DFT results

Within DFT-r2SCAN, Pb4ZrSb3O13 (R3m) is found to have a Pb 6s orbital occupancy per atom of 1.8, a Pb 6s-band center vs. EF (occupied states) of -8.47 eV, a Pb 6p orbital occupancy per atom of 1.0, a Pb 6p-band center vs. EF (occupied states) of -5.71 eV, a Zr 4d orbital occupancy per atom of 1.7 and a Zr 4d-band center vs. EF (occupied states) of -6.44 eV. Within r2SCAN+U, Ca3Fe3SbSi2O14 (P321) is found to have a Si 3p orbital occupancy per atom of 0.9, a Si 3p-band center vs. VBM (occupied states) of -3.71 eV, an O 2p orbital occupancy per atom of 5.2 and an O 2p-band center vs. VBM (occupied states) of -2.25 eV. SrY5Te6 (C2/m) was studied in r2SCAN+rVV10, where its Y 4d orbital occupancy per atom equals 2.3, its Te 5s orbital occupancy per atom equals 1.6, its Te 5s-band center vs. EF (occupied states) equals -12.86 eV, its Te 5p orbital occupancy per atom equals 4.6 and its Te 5p-band center vs. EF (occupied states) equals -4.54 eV. Within DFT-r2SCAN, Gd2Pd2Pb (P4/mbm) is found to have a Gd 5d orbital occupancy per atom of 2.0, a Gd 5d-band center vs. EF (occupied states) of -2.47 eV, a Gd 4f orbital occupancy per atom of 7.1, a Gd 4f-band center vs. EF (occupied states) of -5.51 eV, a Pd 4d orbital occupancy per atom of 9.3 and a Pd 4d-band center vs. EF (occupied states) of -3.36 eV. Zr3RhPtAuZn3 (P-6) was studied in DFT-r2SCAN, where its Zr 4d orbital occupancy per atom equals 3.2, its Zr 4d-band center vs. EF (occupied states) equals -2.38 eV, its Rh 4d orbital occupancy per atom equals 8.4, its Rh 4d-band center vs. EF (occupied states) equals -3.02 eV, its Pt 5d orbital occupancy per atom equals 9.0 and its Pt 5d-band center vs. EF (occupied states) equals -4.00 eV. La12Ni5Sn (Immm) was studied in DFT-r2SCAN, where its La 5d orbital occupancy per atom equals 2.3, its La 5d-band center vs. EF (occupied states) equals -1.53 eV, its La 4f orbital occupancy per atom equals 0.2, its La 4f-band center vs. EF (occupied states) equals -1.40 eV, its Ni 3d orbital occupancy per atom equals 8.8 and its Ni 3d-band center vs. EF (occupied states) equals -2.16 eV. FePtAs6 (C2/m) was studied in DFT-r2SCAN, where its As 4p orbital occupancy per atom equals 3.3 and its As 4p-band center vs. VBM (occupied states) equals -4.27 eV. Within DFT-r2SCAN, Ruddlesden–Popper Li2La2Ti3O10 is found to have a La 5d orbital occupancy per atom of 1.1, a La 5d-band center vs. VBM (occupied states) of -2.66 eV, a La 4f orbital occupancy per atom of 0.2, a La 4f-band center vs. VBM (occupied states) of -1.60 eV, a Ti 3d orbital occupancy per atom of 2.0 and a Ti 3d-band center vs. VBM (occupied states) of -3.08 eV. Y3AgIn2 (P-3m1) was studied in DFT-r2SCAN, where its In 5p orbital occupancy per atom equals 2.5 and its In 5p-band center vs. EF (occupied states) equals -1.98 eV. AgZnAl4 (C2/m) was studied in DFT-r2SCAN, where its Ag 4d orbital occupancy per atom equals 9.8, its Ag 4d-band center vs. EF (occupied states) equals -5.93 eV, its Zn 3d orbital occupancy per atom equals 10, its Zn 3d-band center vs. EF (occupied states) equals -8.03 eV, its Al 3p orbital occupancy per atom equals 2.3 and its Al 3p-band center vs. EF (occupied states) equals -4.47 eV. Within DFT-r2SCAN, Sc2PdGa (P4/mmm) is found to have a Sc 3d orbital occupancy per atom of 1.8, a Sc 3d-band center vs. EF (occupied states) of -2.13 eV, a Pd 4d orbital occupancy per atom of 9.3, a Pd 4d-band center vs. EF (occupied states) of -3.58 eV, a Ga 4s orbital occupancy per atom of 1.3 and a Ga 4s-band center vs. EF (occupied states) of -6.59 eV. BaLaPt8B2 (P6/mmm) was studied in DFT-r2SCAN, where its Ba 5p orbital occupancy per atom equals 5.9, its Ba 5p-band center vs. EF (occupied states) equals -12.75 eV, its La 5d orbital occupancy per atom equals 2.0, its La 5d-band center vs. EF (occupied states) equals -4.12 eV, its La 4f orbital occupancy per atom equals 0.2 and its La 4f-band center vs. EF (occupied states) equals -3.04 eV. Cu(OH)F (P2_1/c) was studied in r2SCAN+U+rVV10, where its F 2p orbital occupancy per atom equals 5.7 and its F 2p-band center vs. VBM (occupied states) equals -3.26 eV. Within DFT-r2SCAN, FeNi14Zn (Amm2) is found to have a Fe 3d orbital occupancy per atom of 6.6, a Fe 3d-band center vs. EF (occupied states) of -3.51 eV, a Ni 3d orbital occupancy per atom of 8.8, a Ni 3d-band center vs. EF (occupied states) of -2.30 eV, a Zn 3d orbital occupancy per atom of 9.9 and a Zn 3d-band center vs. EF (occupied states) of -7.63 eV. Within DFT-r2SCAN, MnCo2Pt8 (C2/m) is found to have a Mn 3d orbital occupancy per atom of 5.5, a Mn 3d-band center vs. EF (occupied states) of -2.88 eV, a Co 3d orbital occupancy per atom of 7.6, a Co 3d-band center vs. EF (occupied states) of -2.80 eV, a Pt 5d orbital occupancy per atom of 9.0 and a Pt 5d-band center vs. EF (occupied states) of -3.50 eV. Within DFT-r2SCAN, GdB2 (P6/mmm) is found to have a Gd 5d orbital occupancy per atom of 2.1, a Gd 5d-band center vs. EF (occupied states) of -2.84 eV, a Gd 4f orbital occupancy per atom of 7.0, a Gd 4f-band center vs. EF (occupied states) of -4.14 eV, a B 2p orbital occupancy per atom of 2.4 and a B 2p-band center vs. EF (occupied states) of -2.90 eV. K3YBi2Te6 (C2/m) was studied in r2SCAN+rVV10, where its Te 5s orbital occupancy per atom equals 1.8, its Te 5s-band center vs. VBM (occupied states) equals -9.84 eV, its Te 5p orbital occupancy per atom equals 4.8 and its Te 5p-band center vs. VBM (occupied states) equals -1.34 eV. Within r2SCAN+rVV10, C12H15BrN2O2 (P2_1/m) is found to have a C 2p orbital occupancy per atom of 2.9, a C 2p-band center vs. VBM (occupied states) of -4.15 eV, a H 1s orbital occupancy per atom of 0.8, a H 1s-band center vs. VBM (occupied states) of -4.44 eV, an O 2p orbital occupancy per atom of 4.2 and an O 2p-band center vs. VBM (occupied states) of -4.51 eV. Within DFT-r2SCAN, cubic perovskite SrTiO3 is found to have a Ti 3d orbital occupancy per atom of 2.0, a Ti 3d-band center vs. VBM (occupied states) of -3.40 eV, an O 2p orbital occupancy per atom of 5.1 and an O 2p-band center vs. VBM (occupied states) of -2.30 eV. Within DFT-r2SCAN, YTaRh2Sb2 (Pmn2_1) is found to have a Sb 5s orbital occupancy per atom of 1.5, a Sb 5s-band center vs. VBM (occupied states) of -10.06 eV, a Sb 5p orbital occupancy per atom of 3.6 and a Sb 5p-band center vs. VBM (occupied states) of -3.37 eV. NiFe3Cr2(PO4)6 (P1) was studied in r2SCAN+U, where its P 3p orbital occupancy per atom equals 1.0, its P 3p-band center vs. VBM (occupied states) equals -5.28 eV, its O 2p orbital occupancy per atom equals 5.1 and its O 2p-band center vs. VBM (occupied states) equals -3.08 eV. Y2Rh5CuSi2 (P4/mbm) was studied in DFT-r2SCAN, where its Y 4d orbital occupancy per atom equals 2.0, its Y 4d-band center vs. EF (occupied states) equals -3.10 eV, its Rh 4d orbital occupancy per atom equals 8.4, its Rh 4d-band center vs. EF (occupied states) equals -2.73 eV, its Cu 3d orbital occupancy per atom equals 9.7 and its Cu 3d-band center vs. EF (occupied states) equals -2.15 eV. C11H7Br2N5O6 (P-1) was studied in r2SCAN+rVV10, where its N 2p orbital occupancy per atom equals 2.9, its N 2p-band center vs. VBM (occupied states) equals -6.08 eV, its Br 4p orbital occupancy per atom equals 5.0 and its Br 4p-band center vs. VBM (occupied states) equals -2.56 eV. CuZn2AlS4 (I-42m) was studied in DFT-r2SCAN, where its Cu 3d orbital occupancy per atom equals 9.8, its Cu 3d-band center vs. VBM (occupied states) equals -1.18 eV, its Zn 3d orbital occupancy per atom equals 10, its Zn 3d-band center vs. VBM (occupied states) equals -6.99 eV, its Al 3p orbital occupancy per atom equals 1.6 and its S 3p orbital occupancy per atom equals 5.0.